Computed values

At the r2SCAN+U and HSE06 level, GaCrMoO6 (P42nm) shows a static dielectric constant κ of 26.6.
At the r2SCAN and r2SCAN+rVV10 level, Al5Sb3Se3 (Pmm2) (remark: signs depend on the cell's orientation) shows a r13 Pockels coefficient of -1.64 pm/V, a r42 Pockels coefficient of 1.54 pm/V, a r51 Pockels coefficient of -1.52 pm/V, a r23 Pockels coefficient of 1.48 pm/V and a r33 Pockels coefficient of -0.54 pm/V.
According to r2SCAN+rVV10, Ba2Ag2ThSe5 (C2/m) has an isochoric specific heat capacity (298 K) of 0.217 J/(g K).
According to HSE06 + spin-orbit coupling, SrCaZnSbAs (Cmc21) has a Seebeck coefficient along a at zero doping and T = 600 K of -274 μV/K, a Seebeck coefficient along a at zero doping and T = 900 K of -235 μV/K, a Seebeck coefficient along b at zero doping and T = 600 K of 313 μV/K, a Seebeck coefficient along b at zero doping and T = 900 K of 247 μV/K, a Seebeck coefficient along c at zero doping and T = 600 K of 291 μV/K and a Seebeck coefficient along c at zero doping and T = 900 K of 195 μV/K.
At the r2SCAN+rVV10 level, Bi4Te3Se3 (Cm) (absolute temperature 300 K) shows a median phonon group velocity (heat-carrying modes, κ_max direction) of 1.2 km/s and a median heat-carrier lifetime in the most thermally conductive direction of 24 ps.
According to r2SCAN+U, nickel aluminate (P4122) has a vibrational Helmholtz free energy at 50 K of 85 meV per atom, a vibrational Helmholtz free energy at 100 K of 84 meV per atom, a vibrational Helmholtz free energy at 200 K of 80 meV per atom, a vibrational Helmholtz free energy at 298 K of 70 meV per atom, a vibrational Helmholtz free energy at 600 K of 8 meV per atom and a vibrational Helmholtz free energy at 1000 K of -128 meV per atom.
At the r2SCAN level, BiGaTeO6 (P312) (absolute temperature 600 K) shows a phonon frequency below which 50% of the heat is carried for a grain size of 100 nm of 78 cm⁻¹ and a phonon frequency below which 90% of the heat is carried for a grain size of 100 nm of 420 cm⁻¹.
At the r2SCAN+rVV10 level, Sr3US6 (R-3c) shows an rms vibrational amplitude of strontium along a single axis at T = 0 K of 0.046 Å, an rms vibrational amplitude of uranium along a single axis at T = 0 K of 0.029 Å and an rms vibrational amplitude of sulfur along a single axis at T = 0 K of 0.057 Å.
According to r2SCAN + spin-orbit coupling, negative charge carriers (e⁻) in MgHgSn2P4 (I-4) has a peak thermoelectric power factor per relaxation time at 300 K for a thermopower magnitude of 100 μV/K or more of 1.2 ×10¹⁰ W/(m K² s) and a peak thermoelectric power factor per relaxation time at 600 K for a thermopower magnitude of 100 μV/K or more of 3.6 ×10¹⁰ W/(m K² s).
At the r2SCAN level, BaCu(CO3)F2 (P63/m) (at 300 K) shows a κ_lat (a axis) of 1.9 W/(m K), a b-axis lattice thermal conductivity of 1.9 W/(m K) and a κ_ph ∥ c of 2.2 W/(m K).
At the r2SCAN level, BaAg2GeS4 (I-42m) shows a dω/dP of the highest-frequency phonon of 6.8 cm-1/GPa, a mode Grüneisen parameter γ of the highest optical phonon of 0.85, a lowest mode Grüneisen parameter γ_i, excluding modes below 50 cm-1 of -0.3 and a bulk modulus of elasticity of 49 GPa.
At the r2SCAN level, lead palladium oxide (Imma) shows a calculated band-gap energy (incl. SOC) of 0.00 eV.